La2SnSi (space group Amm2); r²SCAN; net moment 0.0 μB/atom
YW2MoO8 (space group P2/c); r2SCAN+U; net moment 0.0 μB/atom
Pd5PtCu4 (space group P4/mmm); r²SCAN; net moment 0.0 μB/atom
Pb2PaMoO6 (space group C2/m); r2SCAN+U; net moment 0.0 μB/atom
Bi2CuIrO6 (space group P21/c); r²SCAN; net moment 0.0 μB/atom
AgCu3Pd4O12 (space group Im-3); r2SCAN+U; net moment 0.0 μB/atom
Na2SrUF8 (space group I-4m2); r2SCAN+U; net moment 0.2 μB/atom
wurtzite MnS; r²SCAN; net moment 0.0 μB/atom
Tl2PaBr4Cl2 (space group C2/m); r2SCAN+rVV10; net moment 0.1 μB/atom
Sc6NiAg2 (space group Amm2); r²SCAN; net moment 0.3 μB/atom
Li4VTe3O12 (space group P2); r²SCAN; net moment 0.0 μB/atom
Mg2Fe7O12 (space group C2/c); r2SCAN+U; net moment 0.2 μB/atom
La3Mg4Zn4 (space group Immm); r²SCAN; net moment 0.0 μB/atom
MgZr3Co8 (space group R3m); r²SCAN; net moment 0.7 μB/atom
NaPu2Cl8 (space group P-1); r2SCAN+U; net moment 0.8 μB/atom
Ta2WO6 (space group P42/mnm); r2SCAN+U; net moment 0.0 μB/atom